Computed values

formula & space group & system & functional & calculated bandgap [eV] \\
\hline
magnesium hexafluorozirconate & P4/mmm & +2.4% equibiaxial strain in (001), other strain components zero & HSE06 hybrid DFT & 1.82 \\